Calculated properties

CaF2-type nickel disilicide, +1.5% biaxial strain in the (001) plane, other dimensions held | WC | lowest Γ-point phonon frequency excluding acoustic modes (imaginary reported as negative) 292.5 1/cm
CoNi$_{5}$Mn$_{2}$ (P3m1) | SevenNet-l3i5 (machine-learned potential) | lowest Γ-point phonon frequency excluding acoustic modes (imaginary reported as negative) 59.66 1/cm
P$_{2}$S$_{2}$Se (Immm) | DFT (LDA) | lowest Γ-point phonon frequency excluding acoustic modes (imaginary reported as negative) -212.4 1/cm
RbTl$_{2}$AsF$_{6}$ (Fm$\bar{3}$m) | DFT-PBEsol | lowest Γ-point phonon frequency excluding acoustic modes (imaginary reported as negative) -101.8 1/cm
Al$_{3}$ZnNiPtZr$_{3}$ (P$\bar{6}$) | MACE-MPA-0 (machine-learned potential) | lowest Γ-point phonon frequency excluding acoustic modes (imaginary reported as negative) 101.7 1/cm
Au$_{5}$Pd$_{4}$ (C2/m) | EAM (force field) | lowest Γ-point phonon frequency excluding acoustic modes (imaginary reported as negative) 52.82 1/cm
Pb5Ge4Si7 (Pm) | PET-MAD-S 1.6 (machine-learned potential) | lowest Γ-point phonon frequency excluding acoustic modes (imaginary reported as negative) 27.34 1/cm
Mg5Sc3 (Cmmm) | DFT (r2SCAN) | lowest Γ-point phonon frequency excluding acoustic modes (imaginary reported as negative) 82.97 1/cm
ZnYKCl$_{6}$ (P312) | PET-OMat-S (machine-learned potential) | lowest Γ-point phonon frequency excluding acoustic modes (imaginary reported as negative) 50.62 1/cm
Ti3Ru3C4 (P3m1) | MACE-MPA-0 (machine-learned potential) (remark: doubtful: it relaxed to a cell whose proportions differ from the given one's by over 8%) | lowest Γ-point phonon frequency excluding acoustic modes (imaginary reported as negative) -97.85 1/cm
hexagonal magnesium diboride | DFT (r2SCAN) | lowest Γ-point phonon frequency excluding acoustic modes (imaginary reported as negative) 342.5 1/cm
ZrAg$_{2}$Cl$_{6}$ (R$\bar{3}$) | PET-MAD-S 1.6+D3(BJ) (machine-learned potential) | lowest Γ-point phonon frequency excluding acoustic modes (imaginary reported as negative) 38.51 1/cm